DFT results

O6 Sc3 Y1 (R3) by DFT (PBE) → lattice constant a 5.468 Å, lattice constant c 14.46 Å, density 4.255 g/cm³, mean distance to the nearest neighbour 2.089 Å
ScInO3 (R3c) by DFT-LDA (remark: without LO-TO splitting) → highest zone-center phonon 645 cm-1
Co2 Fe5 Mn1 Pd2 (Amm2) by DFT (PBEsol) → density 9.294 g/cm³, mean distance to the nearest neighbour 2.418 Å, lattice constant a 2.731 Å, lattice constant b 4.125 Å, lattice constant c 21.09 Å, mean distance from the Mn site to its 12 nearest neighbours 2.536 Å
Ge2 N4 Si1 (Pm), uniaxial ε_[010] = +2%, ε⊥ = 0 by HSE06 hybrid DFT → calculated smallest direct gap 4.583 eV
Cd1 S5 Zn4 (I-4m2) by DFT (PBE) → elastic constant C13 54.46 GPa, elastic constant C33 91.78 GPa, elastic constant C44 38.43 GPa, Poisson's ratio (Hill average) 0.311, longitudinal speed of sound in a polycrystal 4.988 km/s, transverse speed of sound in a polycrystal 2.611 km/s
C3 Hf1 V1 W1 (P3m1) by DFT (PBE) → resistivity times mean free path, ρλ (along c) 15.36 10⁻¹⁶ Ω m²
As1 Bi3 O7 (P-1), +1% biaxial strain parallel to (001), zero out-of-plane strain by SevenNet-l3i5 (machine-learned potential) → energy relative to the unstrained cell 1.555 meV/atom, mean in-plane stress, positive in tension 1.639 GPa
normal spinel magnesium gallium oxide, (001) plane strained biaxially by -2% by DFT (PBEsol) → volume 10 Å³/atom